{"compound": "MgCu₄Sn", "space_group": "#216", "method": "HSEsol", "density of states N(E) averaged over approximately EF ± 0.2 eV [states/eV per atom]": 0.115}
{"compound": "Zr3CN2", "space_group": "Immm", "method": "SCAN", "density of states N(E) averaged over approximately EF ± 0.2 eV [states/eV per atom]": 0.275}
{"compound": "PdAuIn₄", "space_group": "#123", "method": "OFR2", "density of states N(E) averaged over approximately EF ± 0.2 eV [states/eV per atom]": 0.337}
{"compound": "SrPdZnAl₂", "space_group": "#107", "method": "r2SCAN-L", "density of states N(E) averaged over approximately EF ± 0.2 eV [states/eV per atom]": 0.512}
{"compound": "Nb₅Si", "space_group": "#65", "method": "DFT-r2SCAN", "density of states N(E) averaged over approximately EF ± 0.2 eV [states/eV per atom]": 0.747, "free-carrier plasma energy averaged over all directions [eV]": 3.718, "bulk resistivity × MFP, directional mean [10⁻¹⁶ Ω m²]": 13.96}
{"compound": "TiPt₂Se₆", "space_group": "#164", "system": "at 2 GPa", "method": "rev-vdW-DF2", "density of states N(E) averaged over approximately EF ± 0.2 eV [states/eV per atom]": 0.277}
{"compound": "La2Rh4NiPdB2", "space_group": "I4/mmm", "system": "+1.5% uniaxial strain along [001]", "method": "rev-vdW-DF2", "density of states N(E) averaged over approximately EF ± 0.2 eV [states/eV per atom]": 0.188}
{"compound": "Ti3Pt", "space_group": "Pm-3n", "system": "at 1.5 GPa", "method": "DFT-HSE06", "density of states N(E) averaged over approximately EF ± 0.2 eV [states/eV per atom]": 0.883}
{"compound": "Pt₃IrSi₂", "space_group": "#8", "method": "DFT-PBEsol", "remark": "doubtful: it relaxed to a cell whose proportions differ from the given one's by over 8%", "density of states N(E) averaged over approximately EF ± 0.2 eV [states/eV per atom]": 0.185, "shear modulus (VRH average) [GPa]": 94.43, "aggregate Young's modulus Y (VRH) [GPa]": 251.3, "free-carrier plasma energy averaged over all directions [eV]": 5.874, "basal-plane Drude plasma energy ħω_p [eV]": 5.937, "unscreened plasma frequency along c [eV]": 5.745}
{"compound": "Ga3AlN3As", "space_group": "Pm", "system": "on the lattice of In3AlN3As", "method": "DFT (LDA)", "density of states N(E) averaged over approximately EF ± 0.2 eV [states/eV per atom]": 0.095}
{"compound": "InSe", "space_group": "#216", "method": "rVV10", "density of states N(E) averaged over approximately EF ± 0.2 eV [states/eV per atom]": 0.612, "Fermi-surface average of vF [10⁵ m/s]": 4.713, "ΔE relative to R3m [meV/atom]": 203.8}
{"compound": "MoSi2-type Ti2Pd", "space_group": "I4/mmm", "method": "DFT-PBEsol", "density of states N(E) averaged over approximately EF ± 0.2 eV [states/eV per atom]": 0.621, "Fermi-surface average of vF [10⁵ m/s]": 4.222, "shear modulus (VRH average) [GPa]": 68.49, "aggregate Young's modulus Y (VRH) [GPa]": 179.2, "elastic stiffness coefficient c11 [GPa]": 239.2, "elastic stiffness coefficient c12 [GPa]": 109.9}